{"compound": "spinel Cu2GeO4", "system": "Cu-site Co, 1 out of 8", "method": "optPBE-vdW", "remark": "not the ground state; doubtful: the moment doesn't fit the electron count, so bands are partly filled on this k-mesh", "total magnetization of the cell [μ_B]": 9.89, "largest single-site spin moment (m_max) [μ_B]": 2.614}
{"compound": "SrBeAsH", "space_group": "P3m1", "system": "neutral As vacancy, 36-atom cell", "method": "DFT-LDA", "remark": "doubtful", "total magnetization of the cell [μ_B]": 0.009, "largest single-site spin moment (m_max) [μ_B]": 0.000}
{"compound": "chalcopyrite CuInSe2", "system": "Cu-site Ni, x_Ni = 25%", "method": "MS1", "total magnetization of the cell [μ_B]": 1.042, "largest single-site spin moment (m_max) [μ_B]": 0.919}
{"compound": "BeP2", "space_group": "C2/c, no. 15", "system": "P-site vanadium (site 1 of 5), 1 out of 16", "method": "PBEsol+SOC", "total magnetization of the cell [μ_B]": 4.001, "largest single-site spin moment (m_max) [μ_B]": 2.691, "maximum absolute local orbital moment [μ_B]": 0.025}
{"compound": "Co4Fe6NiPd", "space_group": "P2/m, no. 10", "system": "neutral antisite Pd on the Co sublattice (site 1 of 2), 24-atom supercell", "method": "HSE", "total magnetization of the cell [μ_B]": 53.81, "largest single-site spin moment (m_max) [μ_B]": 3.359}
{"compound": "ordered Sr0.25Ca0.75O", "space_group": "Pm-3m, no. 221", "system": "Sr-site Sc, 1 out of 4", "method": "HSE", "remark": "doubtful", "total magnetization of the cell [μ_B]": 0.249, "largest single-site spin moment (m_max) [μ_B]": 0.071}
{"compound": "VSe", "space_group": "Cmcm", "system": "Pt substituting for V, 1 in 16", "method": "GGA-PBEsol", "remark": "doubtful: the moment doesn't fit the electron count, so bands are partly filled on this k-mesh", "total magnetization of the cell [μ_B]": 3.315, "largest single-site spin moment (m_max) [μ_B]": 2.082}
{"compound": "AsBa2BiCd", "space_group": "Cmc21, no. 36", "system": "As-site Ge, 1 out of 6", "method": "r²SCAN", "total magnetization of the cell [μ_B]": 0.921, "largest single-site spin moment (m_max) [μ_B]": 0.306}